Computed values

SnCaSr$_{2}$Se$_{4}$ in P2/m, No. 10 by HISS -> calculated band gap 2.56 eV
ordered CsPbBr$_{0.5}$Cl$_{2.5}$ in Cm, No. 8 by PBEsol -> mean electron effective mass 0.72 m_e
ordered Sc$_{0.5}$Ga$_{0.5}$N in P3m1, No. 156, uniaxial strain ε = -1.5% along [1-100] by LDA -> energy relative to the unstrained cell 1.577 meV/atom, uniaxial stress, positive in tension -2.736 GPa
SnFe$_{9}$Si$_{2}$ in Immm, No. 71 by LDA -> density of states within about 0.4 eV of the Fermi level 1.060 states/eV per atom, spin polarisation near the Fermi level 6.87 %, largest spin moment on one atom 2.445 μB
Pd$_{5}$MgP in P4/mmm, No. 123 by LAK -> volume 16.1 Å³/atom
AlGa$_{3}$N$_{3}$As in P3m1, No. 156, shear strain of +2.4% between the [1-100] and [11-20] directions by r2SCAN (remark: without LO-TO splitting) -> highest zone-center phonon frequency 648 cm-1
In5P4Sb in Imm2 by r2SCAN -> mean electron effective mass 0.05 m_e
AlZnNi$_{3}$La in P2/m, No. 10 by BLYP -> volume 16.3 Å³/atom
LiAlSe2O8 in C2/m by MS-PBEl -> volume 12.8 Å³/atom
SrHfPt in P4/nmm by SevenNet-l3i5 (machine-learned potential) (remark: without LO-TO splitting) -> highest zone-center phonon frequency 136 cm-1
Zr$_{6}$CSb in R-3, No. 148 by vdW-DF-cx -> formation energy -0.44 eV/atom
AgAlSe2 in P-4m2 by MS2 (remark: doubtful: it includes the strain energy of another functional's geometry) -> energy relative to the I-42d structure 35.55 meV/atom
B$_{2}$NP in Pmc2$_{1}$, No. 26 by LDA -> volume 8.4 Å³/atom
CdTiSeO6 in P312 by HSE06 -> lowest optical phonon at the zone centre (negative if imaginary) 90.63 cm⁻¹
ZnPdCa$_{4}$ in P4/mmm, No. 123 by r2SCAN -> phonon-limited resistivity at 300 K 15.8 μΩ cm
Mg$_{3}$Sr$_{2}$O$_{5}$ in Immm, No. 71, uniaxial strain ε = -0.8% along [001] by PBEsol -> energy relative to the unstrained cell 0.507 meV/atom, uniaxial stress, positive in tension -1.599 GPa